Simulation summary

InGaZnO4 (amorphous, quench rate = 3 K/ps), O atom (neighbours Ga at 1.80 Å (which has 3 O), In at 2.16 Å (5 O), In at 2.18 Å (6 O); 2.92 Å from the defect) at an O vacancy (charge +1; the missing O was bonded to 2 In and 1 Ga; nearest metals Ga at 1.7 Å, In at 1.9 Å, In at 2.4 Å, Zn at 3.2 Å and Zn at 3.3 Å)
functional: LAK on r²SCAN geometries
remark: a learned potential made the glass; this form is never the stable one in HSE06
net s spin on the atom (in its PAW sphere): 0.005 electrons
net p spin on the atom (in its PAW sphere): 0.065 electrons